monoclinic HfO2 [P21/c], interstitial Ru, charge -1, spin 1/2, about C1 symmetry, nucleus: O with 4 Hf at 2.18 to 2.32 Å and 1 Ru at 2.28 Å, 2.28 Å from the atom with the most spin; r2SCAN on HSE06 geometries (remark: this charge is never the stable one); electric quadrupole interaction constant eQV_zz/h of O-17 -1.65 MHz; spin-up minus spin-down electron count in the atom's Voronoi cell 0.083 electrons